Simulation summary

## Cs2MgHgI6 in P1
r2SCAN+rVV10 results
ΔE$_{hull}$: 30 meV per atom
cohesive energy E$_{c}$: 2.46 eV per atom
volumetric mass density: 4.53 g cm⁻³
formation energy per atom including spin-orbit coupling: -1.168 eV per atom

## Na$_{3}$LiTi$_{2}$Si$_{4}$O$_{14}$·2H$_{2}$O in C2/c
hybrid DFT (HSE06) results
computed direct gap E$_{g}$^dir: 5.42 eV
computed band gap in the presence of spin-orbit coupling: 5.41 eV

## Bi$_{2}$O$_{6}$TlY in R3
r2SCAN + SOC results
SOC-induced valence-band spin splitting: 0.00 meV
spin-orbit-induced spin splitting in the conduction band: 130 meV
linear spin-splitting coefficient of the conduction band: 0.56 eV Å

## Rh$_{5}$Sc$_{2}$Si$_{2}$Sn in P4/mbm
DFT (r2SCAN) results
reflectance trough wavelength: 420 nm
reflectance at the dip minimum: 42 %

## MnAlCm$_{3}$S$_{7}$ in P6$_{3}$
r2SCAN shifted to the HSE06 gap results
n(0): 2.53
ion-clamped dielectric constant: 6.42
RI at 589 nm: 2.68
zero-frequency electronic birefringence Δn(0): 0.005
Δn(589 nm): 0.015
Abbe value: 12

## La$_{2}$MgY$_{6}$ in Pnnm
DFT (r2SCAN) results
shortest Y–Mg distance: 3.33 Å
shortest La–Y distance: 3.37 Å

## C$_{3}$Ca$_{3}$N$_{3}$Rh in P6$_{3}$/m
DFT (r2SCAN) results
ΔE$_{hull}$: 40 meV per atom
cohesive energy E$_{c}$: 5.61 eV per atom
volumetric mass density: 3.11 g cm⁻³

## PtTh$_{3}$ in Cmcm
DFT (r2SCAN) results
computed bandgap: 0.00 eV